Calculated properties

Crystal	Functional	Shortest interfacial C–Cu bond, adsorbate C to surface Cu [Å]	Longest C-C bond length in the adsorbate [Å]
CHCHCHCHCHCHCC on the (111) surface of copper	rev-vdW-DF2	1.92	1.45